CH adsorbed on Rh(111) precovered with 15.9 Si per nm², 1.01 nm² cell / RPBE//rev-vdW-DF2 (remark: the same calculation in rev-vdW-DF2 missed its lab check on clean surfaces) / energy of formation from CH4(g) and H2(g) 1.31 eV / shift in adsorption energy vs. the clean surface (positive if weaker) 0.29 eV
rock-salt TiC [Fm-3m], interstitial O, in the lowest form on its migration path / GGA-PBEsol (remark: not checked against measurements) / defect relaxation volume 7.3 Å^3
cleavage of the AuF2–F bond in gas-phase AuF3 / ωB97M-V//ωB97X-D3(BJ) (remark: not checked against measurements) / dissociation energy at 0 K 1.73 eV
amorphous Al2O3 film surface with an areal OH density of 7.2/nm², reaction [C6H5S]* + MoO2Cl2 → Cl* + [C6H5S]MoO2Cl at a full inhibitor layer of benzenethiol (bound by PhSH + OH* → C6H5S* + H2O; 2.7 per nm²), 1.11 nm² cell, gas at 10 Pa / transition-state theory on rev-vdW-DF2//r2SCAN+rVV10 (remark: not checked against measurements; one patch of a glass that a learned potential made; the slab has a lower form; with estimated vibrations) / −k_B d ln k_des/d(1/T) of the gaseous product at 400 °C 0.82 eV / log10[k_des(product) (s⁻¹)] at 400 °C 12.2
Si dangling bond backed by two C and one N near the nitrided SiO$_{2}$/4H-SiC(11$\bar{2}$0) interface, 0.6 Å into the 4H-SiC from interface 2, total charge 0, reaction: Si• + H2O → Si-OH + H / LC-ωPBE (remark: one path at one site in one model; the bonds that change differ from those named; an end point may not be fully relaxed; not checked against measurements) / reverse barrier 1.01 eV
polar Pca2₁ phase of ZrO2 with 6.25 cat.% B and compensating vacancies on 1.56% of O sites, stress-free, one quasi-random Zr30B2O63 cell, single domain, axis 1 the long one and 3 along the polarization as counted from fluorite / r2SCAN+rVV10 / clamped-ion piezoelectric constant e33 0.56 C/m2 / e33^int -1.24 C/m2 / clamped-ion elastic modulus C33 418 GPa
amorphous In-Zn oxide (In:Zn = 1:2), Zn atom (bonded to 4 O at 1.89 to 2.01 Å), defect-free, quenched sample 2 / LAK on r2SCAN geometries (remark: such values missed their lab check; a learned potential made the glass) / ⁶⁷Zn C_Q 20.5 MHz
thiospinel CuIr2S4, r2SCAN structure / r2SCAN meta-GGA / average Fermi velocity 2.59 ×10⁵ m/s
Na atom dissolved interstitially in amorphous Cu50Ta50, relaxed from the largest voids, mean over sites / PBEsol on r2SCAN geometries (remark: not checked against measurements; a learned potential made the glass) / solution energy relative to bulk Na 2.51 eV
4H-SiC, barium on the carbon site, on the 2b site with 4 Si neighbours at a mean 1.88 Å / DD-RSH-CAM / most positive stable charge state 5 e / minimum stable charge state -2 e
hydroxylated monoclinic ZrO2(-111) with 4.5×10¹⁴ cm⁻² bridging OH groups, reaction O-Zr(NMe2)3* → O-Zr(NMe2)(NMeCH2)* + HNMe2 (hydrogen transfer between ligands; following O-H* + Zr(NMe2)4 → O-Zr(NMe2)3* + HNMe2; the grafted Zr is bonded to two O of the surface), 1.33 nm² cell / HSE06-D3(BJ)//r2SCAN+rVV10 (remark: not checked against measurements) / E_rxn to fully separated products 2.15 eV / reaction energy to separated products at the most favourable site found 1.98 eV / ΔE(ads. products), pre-desorption reaction energy 0.94 eV / energy needed to release the adsorbed product into the gas phase 1.21 eV
interstitial Pt inside the layer in free-standing monolayer 2H-MoS2 / rev-vdW-DF2 (remark: the same atoms are lower as another defect; not checked against measurements) / binding energy of the free neutral atom to the sheet (positive if bound) -1.31 eV
vapor-phase CoI(CO)2 splitting into neutral CoI(CO) and CO fragments / PBE0-D3(BJ)//ωB97X-D3(BJ) (remark: not checked against measurements) / dissociation energy at 0 K 1.05 eV
elementary step SiHBr* + * → SiBr* + H* on TaSi2(10-12) with Si termination / optB88-vdW//rev-vdW-DF2 (remark: the same calculation in rev-vdW-DF2 missed its lab check; the surface itself rearranges) / forward barrier E_a,fwd, referenced to the adsorbed reactant 0.21 eV
H/Ge(100)-(2×1) at one H per dimer atom, reaction Ge-H* + BCl3 → Ge-BCl2* + HCl, 1.28 nm² cell / rev-vdW-DF2//r2SCAN+rVV10 (remark: not checked against measurements) / energy change of reaction from isolated reactants to adsorbed products 0.30 eV / overall reaction energy, separated reactants to separated products 0.47 eV / energy cost of desorbing the volatile by-product 0.17 eV
wurtzite ZnO [P63mc], N on O's site next to Si on Zn's site, charge +1, atom: O with 1 Si at 1.69 Å and 3 Zn at 2.09 to 2.14 Å, 1.7 Å from the defect / r2SCAN ΔSCF (remark: such values missed their lab check) / O 1s core-electron binding energy shift (ΔCEBE) relative to the pristine lattice 1.53 eV / initial-state term of ΔE_B(O 1s) (defective minus perfect crystal) 1.24 eV / core-hole screening component of the oxygen 1s XPS chemical shift vs. the defect-free crystal 0.29 eV
gas-phase reaction In(NMe2)(OH)2 → In(OH)2 + NMe2 / a collision-limit estimate on ωB97M(2)//PBE0-D3(BJ) (remark: not checked against measurements) / log10 of an upper bound on the high-pressure rate constant in s⁻¹ at 200 °C -6.4 / log10 of an upper bound on the high-pressure rate constant in s⁻¹ at 300 °C -1.9 / log10 of an upper bound on the high-pressure rate constant in s⁻¹ at 400 °C 1.2
NO adspecies on the Si termination of CoSi2(111) / detailed balance with unit sticking on rev-vdW-DF2 (remark: this method missed its lab check on binding energies) / log10 of the desorption rate constant in s⁻¹ at 200 °C -0.9 / log10 of the desorption rate constant in s⁻¹ at 300 °C 2.2 / log10 of the desorption rate constant in s⁻¹ at 400 °C 4.4
amorphous InGaZnO4 of low density (5.24 g/cm³), Ga atom (bonded to 4 O; 3.50 Å from the defect) at an O vacancy (charge +2; the missing O was bonded to 1 In and 2 Ga; nearest metals Ga at 1.9 Å, Ga at 2.2 Å, In at 2.7 Å, Ga at 3.2 Å and Zn at 3.5 Å) / LAK on r2SCAN geometries (remark: such values missed their lab check; a learned potential made the glass; the sign means little, as η is near 1) / C_Q(⁷¹Ga) -26.3 MHz
isolated neutral Be–Cr atom pair, lowest electronic state found, relative to the separate atoms / scalar-relativistic r2SCAN (remark: not checked against measurements) / two-body interaction energy at 0.07 Å separation 12037.2 eV / two-body interaction energy at 0.1 Å separation 7093.4 eV / two-body interaction energy at 0.125 Å separation 4986.5 eV / two-body interaction energy at 0.15 Å separation 3682.0 eV / two-body interaction energy at 0.2 Å separation 2177.7 eV / two-body interaction energy at 0.25 Å separation 1366.8 eV
bare Si(100) p(2×2) surface with tilted dimers, surface Si atom (bonded to 3 Si, and to Al of the adsorbate; 0.2 Å below the adsorbate-free surface's top heavy atom) beside intact adsorbed AlMe2Cl, coverage 0.85 per nm² / HSE06 ΔSCF on r2SCAN+rVV10 geometries (remark: its lab check passed, but had no case like this; partly dissociated, with a bond stretched by over 18%; at best metastable, as a reacted form is lower) / Si 2p3/2 BE (vs. E_vac of the adsorbate-free surface, one-point calibration to experiment) 103.99 eV / Si 2p3/2 binding energy shift relative to the substrate peak -0.30 eV
the reaction H2* → 2 H* on Mo(110) precovered with 10.7 H per nm², 1.12 nm² cell / harmonic transition-state theory on RPBE//rev-vdW-DF2 / log10 k_b (s⁻¹ per site, unit coverages) at 300 °C 4.6 / log10 γ (reaction probability per gas-phase collision with the surface, no blocking by the layer, 300 °C) -2.0
bare monoclinic HfO2(-111), ordered monolayer of the thiol C6H5F9S (R-SH → RS* + H*, R = 1H,1H,2H,2H-perfluorohexyl, H* on a surface anion) / BEEF-vdW on rev-vdW-DF2 geometries (remark: not checked against measurements; a small difference, which magnifies errors; at one density or more, protons moved, so the layer isn't quite the equation's product) / reaction energy per additional molecule as coverage goes from 2.29 to 3.44 nm⁻² (negative if favourable) -1.2 eV
monoanion [Ag(C2O4)(H2O)2]⁻ in water solution, roughly tetrahedral, singlet, ligand bound by 2 carboxyl O; ligand, in any protonation state: oxalate / ωB97M-V/SMD//B3LYP-D4 with 12 explicit outer waters / net intrinsic atomic orbital charge of the outer-sphere water molecules -0.15 e